Computed values

Compound & Case & Functional & Remark & Energy relative to the bulk rutile (P42/mnm) phase without strain [meV per cation] & Energy of the equally strained crystal that it was cut from relative to the bulk rutile (P42/mnm) phase without strain [meV per cation] \\
\hline
a free-standing (101) film of 6 cation layers cut from rutile (P42/mnm) TiO2 & at -2% biaxial strain, bare & r2SCAN+rVV10 & not checked against measurements; these methods wrongly put other TiO2 phases below rutile & 405.2 & 31.9 \\